Simulation summary

Se_{i}⁰ in ordered Hf0.8Ti0.2S0.8Se1.2 (space group P3m1) (45-atom supercell, referenced to the pure elements) was studied in rVV10, where its defect formation enthalpy ΔH_f equals 1.87 eV.